DFT results

At the scalar-relativistic r2SCAN level, an isolated pair of neutral As and Kr atoms (lowest electronic state found) shows a HOMO energy at 2.2 Å of -4.00 eV, a HOMO energy at 2.4 Å of -4.13 eV, a HOMO energy at 2.6 Å of -4.68 eV, a HOMO energy at 2.8 Å of -5.21 eV, a HOMO energy at 3 Å of -5.59 eV and a HOMO energy at 3.25 Å of -5.91 eV.

According to ωB97M-V//ωB97X-D3(BJ), the gas-phase dissociation Zr(OMe)4(CO)⁺ → Zr(OMe)3(CO) + OCH3⁺ (rearranged) (remark: not checked against measurements) has a fragmentation energy at 0 K of 3.00 eV.

At the DD-r2SCAN level, a Cd_C center in cubic diamond (carbon) (most stable geometry for each charge state) shows a lowest eigenvalue of the elastic dipole tensor in charge state -1, with the Fermi level at the VBM (positive for lattice expansion) of 37.1 eV, an intermediate principal component of the defect elastic dipole in charge state -1, Fermi energy at the valence-band maximum, positive for a defect that expands the host of 50.0 eV and a maximum eigenvalue of the elastic dipole tensor P_ij for q = -1 and E_F = E_VBM (positive = expansive) of 50.0 eV.

According to DFT-HSE06, m-ZrO2 (space group P21/c) with substitutional Y at 12.5% and Ce at 6.25% of cation sites plus charge-compensating vacancies at 3.12% of O sites (no applied stress, one SQS realization with cell contents Zr26Y4Ce2O62) (remark: not checked against measurements) has a direction-averaged optical permittivity of 4.39.

At the rev-vdW-DF2//r2SCAN+rVV10 level, O3 adsorbed on amorphous HfO2 with 6.7 F per nm² (coverage 0.84 per nm², intact) (remark: not checked against measurements; the gap nearly closes, so it's sensitive to the cell and method; one small patch, and a learned potential made the glass; the surface is metastable, as it has a lower form) shows an electronic adsorption energy ΔE_ads, exothermic negative of -0.82 eV.

At the DFT-HSE06 level, a Sb_Ga center in β-gallium(III) oxide (most stable geometry for each charge state) (remark: not checked against measurements) shows a hydrostatic strain-induced shift in formation energy for charge state q = +2 at ΔV/V = -1.5%, with E_F at the valence band maximum of 95 meV, a hydrostatic strain-induced shift in formation energy for charge state q = +2 at ΔV/V = +1.5%, with E_F at the valence band maximum of -96 meV, a change in defect formation energy at -2% biaxial strain in the (001) plane for charge state +2, with the Fermi level at the VBM of 145 meV, a change in defect formation energy at +2% biaxial strain in the (001) plane for charge state +2, with the Fermi level at the VBM of 34 meV, a ΔE^f (q = +2, E_F = E_v, σ ∥ [100], ε = -1%) of -4 meV and a ΔE^f (q = +2, E_F = E_v, σ ∥ [100], ε = +1%) of 6 meV.

At the DFT-PBEsol level, t-Hf0.5Zr0.5O2 (space group P42/nmc) co-doped with 12.5% Gd and 6.25% Ce on cation sites plus 3.12% compensating V_O per O site (no applied stress, one SQS realization with cell contents Hf13Zr13Gd4Ce2O62) (remark: not checked against measurements; the tetragonal cell is distorted, and is tetragonal only on average; nearer to cubic than to tetragonal) shows a direction-averaged optical permittivity of 5.42.

According to r2SCAN+rVV10, CF3COOH on NH2/OH/NH-terminated amorphous Si2N2O (1.7/3.4/3.4 groups per nm²) (molecularly adsorbed at 0.85 per nm²) (remark: one small patch, and a learned potential made the glass; the surface is metastable, as it has a lower form; at best metastable, as a reacted form is lower in r2SCAN+rVV10) has a surface preparation energy (distortion to the adsorption geometry) of 0.24 eV, a molecular deformation energy on adsorption of 0.11 eV, an interaction energy of the deformed adsorbate and surface of -1.41 eV and a non-local van der Waals contribution to the adsorption energy of -0.28 eV.

According to r2SCAN+rVV10 with PBEsol's Born charges and ε∞, TiO2 (anatase, 8 f.u.) with P on 1 of the Ti sites and N on 1 of the O sites (lowest in energy of the arrangements tried, relaxed to σ_ij = 0, P1 space group, ideal anatase frame with a ≤ b, one domain, fixed-strain response at 0 K) (remark: this method missed its lab check; the cell is polar, so this may be a frozen ferroelectric's response) has a large-signal permittivity along b over ±1 MV/cm of 62.5, a polarization change ΔP along b under a field of 1 MV/cm applied in the stiffer sense of 3.89 μC/cm², a stored energy density at 1 MV/cm along the b axis for the stiffer field polarity of 1.84 J/cm³, an induced polarisation along the b axis at 1 MV/cm (softer polarity) of 7.00 μC/cm² and an energy-storage density W at E = 1 MV/cm (E ∥ b, softer polarity) of 3.76 J/cm³.

At the B2GP-PLYP-D3(BJ)//ωB97X-D3(BJ) level, the reaction MnBr(CO)3(g) → Mn(CO)3(g) + Br(g) (remark: not checked against measurements; spin-contaminated) shows a bond dissociation energy (BDE) at 0 K of 4.39 eV.

At the transition-state theory on optB88-vdW//r2SCAN+rVV10 level, methoxo(methyl)bis(methylcyclopentadienyl)hafnium adsorbed on a full inhibitor layer of ethanol (bound by EtOH → C2H5O* + ½ H2; 4.7 per nm²) on clean Cu(111) (1.48 nm² periodic slab model) (remark: not checked against measurements; with estimated vibrations) shows a log10 of the rate coefficient for molecular desorption in s⁻¹ at 150 °C of 10.0, a log10 of the rate coefficient for molecular desorption in s⁻¹ at 250 °C of 11.7 and a log10 of the rate coefficient for molecular desorption in s⁻¹ at 350 °C of 12.8.

According to PBEsol on r2SCAN geometries, slip by 1/2[1-11] on (110) in CuBe (Pm-3m) (remark: not checked against measurements) has a γ_usf with in-plane atomic positions held fixed and relaxation along the plane normal of 752 mJ/m² and a γ-surface energy at the full slip vector, atoms relaxed only perpendicular to the slip plane of 323 mJ/m².